crystal	symmetry	system	functional	remark	result
monoclinic CsLiTeBr4Cl2	#5	-	vdW-DF-cx	-	electron band mass 1.44 m₀
Mg3Y2CuAu	C2	C2 order	DFT (r2SCAN)	-	volume per atom 23.2 Å³ per atom
tetragonal MgIr2CoC	#123	-	SevenNet-l3i5 (machine-learned potential)	-	modulus of rigidity (Hill average) 52.31 GPa; E_Hill 145.4 GPa; elastic stiffness coefficient c11 391.6 GPa; elastic stiffness coefficient c12 156.0 GPa; elastic stiffness coefficient c13 165.0 GPa; elastic stiffness coefficient c33 262.0 GPa
B2 PuTe	-	-	BLYP	-	elastic stiffness coefficient c12 24.98 GPa; elastic stiffness coefficient c44 16.27 GPa; maximum site-projected spin moment 5.657 Bohr magnetons; isotropic Poisson ratio (VRH) 0.299; polycrystalline longitudinal elastic wave velocity vl 2.674 km s⁻¹; S-wave velocity of the polycrystalline material 1.431 km s⁻¹
antiperovskite Ca3SnO	#221	-0.75% biaxial strain in the (110) plane	SevenNet-l3i5 (machine-learned potential)	-	elastic strain energy 0.918 meV/atom; half-trace of the in-plane stress tensor (compression negative) -0.869 GPa
monoclinic Fe3Pt2Ni	#12	-	MACE-MPA-0 (machine-learned potential)	-	volume per atom 13.4 Å³ per atom
rhombohedral Zr3Si4C7	#160	-	SevenNet-0 (machine-learned potential)	without LO-TO splitting	highest-frequency Γ mode without LO–TO splitting 841 cm-1
rhombohedral GeSn8C	#160	-	DFT (r2SCAN)	-	formation energy 0.39 eV atom⁻¹
orthorhombic Zn2GaMg	#51	+2% uniaxial strain along [001]	DFT (r2SCAN)	-	volume per atom 16.6 Å³ per atom
hexagonal Hf4InC2Bi	#187	-	r2SCAN+rVV10	-	optical reflectivity at a wavelength of 589 nm 48.53 %; real refractive index (589 nm) 2.740; extinction coefficient at 589 nm 2.703; real refractive index (193 nm) 1.702; extinction coefficient at 193 nm 2.216
rhombohedral Fe3N2	#167	-	DFT (PBEsol)	-	elastic stiffness coefficient c33 379.1 GPa; elastic stiffness coefficient c44 84.78 GPa; isotropic Poisson ratio (VRH) 0.436; polycrystalline longitudinal elastic wave velocity vl 7.060 km s⁻¹; S-wave velocity of the polycrystalline material 2.377 km s⁻¹; θD from the mean sound velocity 396.6 K
L12 VPd3	-	-1% biaxial strain in the (001) plane	MACE-MPA-0 (machine-learned potential)	-	elastic strain energy 2.541 meV/atom; half-trace of the in-plane stress tensor (compression negative) -2.791 GPa
rhombohedral COSe	#160	on the lattice of COS	r2SCAN+D3(BJ)	-	compression modulus 13 GPa
tetragonal Hf4Ru5Zn	#123	-	vdW-DF3-opt1	-	calculated bandgap 0.00 eV
trigonal Ca2YSe3	#164	on the lattice of Ca2YS3	HISS	-	calculated bandgap 0.00 eV
tetragonal Fe7Pt9	#139	-	DFT (r2SCAN)	not the ground state	formation energy -0.22 eV atom⁻¹
Mg3Cd3S4Se2	P3m1	+3% biaxial strain in the (0001) plane	PBEsol+D3	-	electron band mass 0.17 m₀
cubic Hf2CrMn	#225	-	DFT (PBEsol)	-	min. optical phonon freq. at Γ (imag. as negative) 141.8 cm-1
BaCaBiBr	R-3m	-1.5% uniaxial strain along [1-100]	rSCAN	-	calculated bandgap 2.08 eV
cubic Mn4N	#221	-1.5% biaxial strain in the (110) plane	PBEsol+DMFT	-	calculated bandgap 0.00 eV
trigonal Ru7Al2	#164	-	DFT (PBEsol)	-	volume per atom 13.6 Å³ per atom
Ag2SrO2	P-3m1	on the lattice of Na2SrO2	mBEEF	-	density of states within about 0.2 eV of the Fermi energy 0.225 states/eV per atom
CaSb4	P21/c	-	DFT (r2SCAN)	-	θD from the mean sound velocity 162.7 K
triclinic GaVO4	#1	-	DFT (PBEsol)	-	volume per atom 11.8 Å³ per atom
cubic KBaHgBi	#216	-	PET-MAD-S 1.6 (machine-learned potential)	-	modulus of rigidity (Hill average) 14.04 GPa; E_Hill 34.85 GPa; elastic stiffness coefficient c11 40.35 GPa; elastic stiffness coefficient c12 13.42 GPa; elastic stiffness coefficient c44 14.44 GPa; isotropic Poisson ratio (VRH) 0.241
VTaS4	P-1	-	hybrid DFT (HSE06)	doubtful: it includes the strain energy of another functional's geometry	relative energy vs. P2/c ordering -14.18 meV/atom
orthorhombic Eu2BiSb2	#71	-1% uniaxial strain along [010]	DFT (PBEsol)	-	calculated bandgap 0.00 eV
trigonal GaYN2	#164	-	SCAN+rVV10	-	electron band mass 0.23 m₀
trigonal MnCo3Al2	#164	+3% uniaxial strain along [0001]	DFT (r2SCAN)	-	magnetic moment 0.74 μB per atom
RbMgAs	P4/nmm	-	rSCAN	-	calculated bandgap 1.56 eV
PbZn4Se5	I-4m2	-	optB88-vdW	-	calculated direct band gap 1.255 eV
W2Mo2SeTe7	Cm	-	r2SCAN+rVV10	-	volume per atom 25.2 Å³ per atom